Compound; Theory; Remark; Result
H_i in amorphous In₂O₃; HSE06 (relaxed in HSE06); "a learned potential made the glass; not checked against measurements; the RPA puts such levels lower in energy; some of its traps are shallow in r2SCAN, and may ionise in a larger cell"; standard deviation over samples of the transition level (+1/-1, between each charge's most stable site) 0.18 eV
oxygen vacancy in amorphous indium–gallium oxide (In:Ga atomic ratio 1:5); HISS; "a learned potential made the glass; not checked against measurements"; standard deviation over samples of the transition level (+2/0, between each charge's most stable site) 0.15 eV
oxygen vacancy in amorphous InGaZnO₄ (cooling rate 3 K/ps); r2SCAN; "a learned potential made the glass; not checked against measurements; the RPA puts such levels lower in energy; some of its traps are shallow in r2SCAN, and may ionise in a larger cell"; standard deviation over samples of the transition level (+2/0, between each charge's most stable site) 0.18 eV
interstitial H in amorphous In-Zn-O with an In/Zn atomic ratio of 1/3; DD-PBE0; "a learned potential made the glass; not checked against measurements; some of its traps are shallow in r2SCAN, and may ionise in a larger cell"; standard deviation over samples of the transition level (+1/-1, between each charge's most stable site) 0.22 eV
an O vacancy in amorphous In-Zn oxide (In:Zn = 1:2); HISS; "a learned potential made the glass; not checked against measurements; some of its traps are shallow in r2SCAN, and may ionise in a larger cell"; standard deviation over samples of the transition level (+2/0, between each charge's most stable site) 0.15 eV
interstitial H in amorphous In-Ga-Zn oxide (In:Ga:Zn = 4:2:3); HSE06; "a learned potential made the glass; not checked against measurements; the RPA puts such levels lower in energy; some of its traps are shallow in r2SCAN, and may ionise in a larger cell"; standard deviation over samples of the transition level (+1/-1, between each charge's most stable site) 0.24 eV
interstitial H in amorphous Ga-Zn-O with an Ga/Zn atomic ratio of 5/1; HSE06; "a learned potential made the glass; not checked against measurements; the RPA puts such levels lower in energy"; "standard deviation over samples of the transition level (+1/-1, between each charge's most stable site, counting only the hydride at -1) 0.14 eV; standard deviation over samples of the transition level (+1/-1, between each charge's most stable site) 0.16 eV"
interstitial H in amorphous In-Ga oxide (In:Ga = 1:1); HSE06 (relaxed in HSE06); "a learned potential made the glass; not checked against measurements; the RPA puts such levels lower in energy"; standard deviation over samples of the transition level (+1/-1, between each charge's most stable site, counting only the hydride at -1) 0.08 eV